{"formula": "Sr2KTl3O4", "sg": "Cm, no. 8", "xc": "MACE-MPA-0+D3(BJ) (machine-learned potential)", "formation enthalpy [eV per atom]": -1.8}
{"formula": "SrCaF4", "sg": "P4/mmm", "xc": "r²SCAN", "formation enthalpy [eV per atom]": -4.2}
{"formula": "NbCo2Sn", "sg": "Fm-3m, no. 225", "xc": "MACE-MPA-0 (machine-learned potential)", "formation enthalpy [eV per atom]": -0.1}
{"formula": "CoNiAs", "sg": "P-62m, no. 189", "xc": "PET-OMat-S (machine-learned potential)", "formation enthalpy [eV per atom]": -0.2}
{"formula": "La3AlO", "sg": "Pm-3m, no. 221", "xc": "SevenNet-l3i5 (machine-learned potential)", "formation enthalpy [eV per atom]": -1.4}
{"formula": "Mg4P2O", "sg": "I4/mmm, no. 139", "xc": "TPSS", "formation enthalpy [eV per atom]": -1.3}
{"formula": "BaAuCuZn", "sg": "R3m, no. 160", "xc": "HSE", "remark": "doubtful: it includes the strain energy of another functional's geometry", "formation enthalpy [eV per atom]": -0.4}
{"formula": "AgSc2In", "sg": "Pmmm, no. 47", "xc": "HSE", "formation enthalpy [eV per atom]": -0.4}
{"formula": "CaInLiS3", "sg": "C2/m", "xc": "GGA-PBEsol", "formation enthalpy [eV per atom]": -1.3}
{"formula": "stannite-type Cu2ZnSiTe4", "xc": "HSE", "formation enthalpy [eV per atom]": -0.3}
{"formula": "HfCuAg", "sg": "I4mm, no. 107", "xc": "AM05", "formation enthalpy [eV per atom]": -0.1}
{"formula": "Ti5Ir3", "sg": "P4/mmm, no. 123", "xc": "HSE", "formation enthalpy [eV per atom]": -0.9}
{"formula": "ZrSn5O3", "sg": "P31m, no. 157", "xc": "GGA-PBEsol", "formation enthalpy [eV per atom]": -1.0}
{"formula": "Mg6TiO8", "sg": "Fm-3m, no. 225", "xc": "SevenNet-0 (machine-learned potential)", "formation enthalpy [eV per atom]": -2.8}
{"formula": "BeZn5S3Te3", "sg": "P3m1, no. 156", "xc": "PET-OMAD-S (machine-learned potential)", "formation enthalpy [eV per atom]": -0.6}
{"formula": "Hg2Sn2Bi3As", "sg": "C2, no. 5", "xc": "optB86b-vdW", "remark": "doubtful: it includes the strain energy of another functional's geometry", "formation enthalpy [eV per atom]": 0.1}
{"formula": "TlLaTe2", "sg": "R3m, no. 160", "xc": "GGA-PBEsol", "formation enthalpy [eV per atom]": -1.1}
{"formula": "AuSiAs", "sg": "R3m, no. 160", "xc": "r²SCAN+SOC", "formation enthalpy [eV per atom]": -0.1}
{"formula": "In4As3Sb", "sg": "Pmm2", "xc": "GGA-PBEsol", "formation enthalpy [eV per atom]": -0.1}
{"formula": "Ag2InGaSSe3", "sg": "P1, no. 1", "xc": "LDA", "formation enthalpy [eV per atom]": -0.4}
{"formula": "TiPt2Cu", "sg": "I4/mmm, no. 139", "xc": "r²SCAN+SOC", "formation enthalpy [eV per atom]": -0.8}
{"formula": "TiCu2Ga", "sg": "P4/mmm, no. 123", "xc": "r²SCAN", "formation enthalpy [eV per atom]": -0.2}
{"formula": "Mg3AlN3", "sg": "P4/mmm, no. 123", "xc": "SevenNet-0 (machine-learned potential)", "formation enthalpy [eV per atom]": -0.6}
{"formula": "MgZnGe2As4", "sg": "Pc", "xc": "PET-OMat-S (machine-learned potential)", "formation enthalpy [eV per atom]": -0.2}